formula	symmetry	case	theory	mean outward shift of the defect site's first shell of neighbours [Å]	largest shift of a host atom [Å]
Mg2Pd4In3	No. 164	V(In)⁰ (14-fold site), 36 atoms/cell	r2SCAN	-0.128	0.534
La2Ir4GeSi3	P-4m2	neutral La vacancy, 30-atom cell	r2SCAN	-0.033	0.098